Computed values

* magnesium cadmium telluride (Mg2CdTe3) (P42/mmc, No. 131), (101) surface plane: r²SCAN+rVV10 surface energy 0.25 J m⁻²
* scandium indium telluride (ScInTe2) (R-3m, No. 166), (0001) surface plane: r2SCAN surface energy 0.14 J m⁻²
* sodium silver molybdenum oxide (Na3AgMo2O8) (R-3m, No. 166), (01-12) surface plane, different surface termination: r2SCAN (remark: may be polar) surface energy 1.13 J m⁻²
* tantalum chromium carbide (Ta5Cr2C5) (I4/mmm, No. 139), (001) surface plane, spin polarization neglected: r2SCAN surface energy 1.69 J m⁻²